{"formula": "La3Te4", "sg": "#220", "case": "r2SCAN-optimized geometry", "xc": "r²SCAN with spin–orbit coupling", "remark": "without dispersion, so weakly bound layers or chains may lie too far apart", "product ρλ of resistivity and mean free path (constant mean free path) [×10⁻¹⁶ Ω m²]": 29.7}
{"formula": "antiperovskite Y3SnC", "case": "r2SCAN-optimized geometry", "xc": "LAK", "product ρλ of resistivity and mean free path (constant mean free path) [×10⁻¹⁶ Ω m²]": 22.8}
{"formula": "AlB2-type niobium diboride", "sg": "#191", "xc": "r²SCAN with spin–orbit coupling", "remark": "not checked against measurements", "product ρλ of resistivity and mean free path (constant mean free path, along a) [×10⁻¹⁶ Ω m²]": 6.14, "product ρλ of resistivity and mean free path (constant mean free path, along c) [×10⁻¹⁶ Ω m²]": 5.88, "product ρλ of resistivity and mean free path (constant mean free path, averaged over directions) [×10⁻¹⁶ Ω m²]": 6.05}
{"formula": "alpha-tungsten diphosphide", "case": "structure optimized with r2SCAN, axes chosen so that a > c > b", "xc": "r²SCAN with spin–orbit coupling", "product ρλ of resistivity and mean free path (constant mean free path, from the conductivity's mean over directions) [×10⁻¹⁶ Ω m²]": 29.0}
{"formula": "antiperovskite Y3TlC", "case": "r2SCAN-optimized geometry", "xc": "HSE06", "remark": "its Fermi surface is small, so slight doping could change this greatly", "product ρλ of resistivity and mean free path (constant mean free path) [×10⁻¹⁶ Ω m²]": 338}
{"formula": "KAu4Sn6", "sg": "#70", "case": "relaxed using the r2SCAN functional, a the shortest axis and c the longest", "xc": "r2SCAN", "product ρλ of resistivity and mean free path (constant mean free path, along a) [×10⁻¹⁶ Ω m²]": 22.1, "product ρλ of resistivity and mean free path (constant mean free path, along b) [×10⁻¹⁶ Ω m²]": 19.4, "product ρλ of resistivity and mean free path (constant mean free path, along c) [×10⁻¹⁶ Ω m²]": 59.6, "product ρλ of resistivity and mean free path (constant mean free path, from the conductivity's mean over directions) [×10⁻¹⁶ Ω m²]": 26.4}
{"formula": "Y4RuCd", "sg": "#216", "case": "r2SCAN-optimized geometry", "xc": "HSE06", "product ρλ of resistivity and mean free path (constant mean free path) [×10⁻¹⁶ Ω m²]": 74.0}
{"formula": "Mo", "sg": "Im-3m", "case": "r2SCAN structure", "xc": "HSE06", "product ρλ of resistivity and mean free path (constant mean free path) [×10⁻¹⁶ Ω m²]": 6.77}
{"formula": "CrB-type YGe", "sg": "#63", "case": "geometry optimized at the r²SCAN level, axis convention c < a < b", "xc": "r²SCAN with spin–orbit coupling", "product ρλ of resistivity and mean free path (constant mean free path, along a) [×10⁻¹⁶ Ω m²]": 70.9, "product ρλ of resistivity and mean free path (constant mean free path, along b) [×10⁻¹⁶ Ω m²]": 34.3, "product ρλ of resistivity and mean free path (constant mean free path, along c) [×10⁻¹⁶ Ω m²]": 8.37, "product ρλ of resistivity and mean free path (constant mean free path, from the conductivity's mean over directions) [×10⁻¹⁶ Ω m²]": 18.4}
{"formula": "tetragonal tin monophosphide", "case": "r2SCAN-optimized geometry", "xc": "PBEsol", "product ρλ of resistivity and mean free path (constant mean free path, along a) [×10⁻¹⁶ Ω m²]": 8.94, "product ρλ of resistivity and mean free path (constant mean free path, along c) [×10⁻¹⁶ Ω m²]": 62.9, "product ρλ of resistivity and mean free path (constant mean free path, from the conductivity's mean over directions) [×10⁻¹⁶ Ω m²]": 12.5}
{"formula": "SrPtSb", "sg": "#187", "case": "r2SCAN-optimized geometry", "xc": "LAK", "remark": "without dispersion, so weakly bound layers or chains may lie too far apart", "product ρλ of resistivity and mean free path (constant mean free path, along a) [×10⁻¹⁶ Ω m²]": 13.6, "product ρλ of resistivity and mean free path (constant mean free path, along c) [×10⁻¹⁶ Ω m²]": 28.1, "product ρλ of resistivity and mean free path (constant mean free path, from the conductivity's mean over directions) [×10⁻¹⁶ Ω m²]": 16.4}
{"formula": "YMgPd", "sg": "#189", "case": "r2SCAN-optimized geometry", "xc": "r²SCAN with spin–orbit coupling", "product ρλ of resistivity and mean free path (constant mean free path, along a) [×10⁻¹⁶ Ω m²]": 25.5, "product ρλ of resistivity and mean free path (constant mean free path, along c) [×10⁻¹⁶ Ω m²]": 10.1, "product ρλ of resistivity and mean free path (constant mean free path, from the conductivity's mean over directions) [×10⁻¹⁶ Ω m²]": 16.9}